Simulation summary

- B6BrCs3H12S4 (No. 186): r²SCAN per-axis rms displacement of Cs atoms from equilibrium at 0 K 0.053 Å, per-axis rms displacement of B atoms from equilibrium at 0 K 0.073 Å, per-axis rms displacement of H atoms from equilibrium at 0 K 0.146 Å, per-axis rms displacement of S atoms from equilibrium at 0 K 0.059 Å, per-axis rms displacement of Br atoms from equilibrium at 0 K 0.058 Å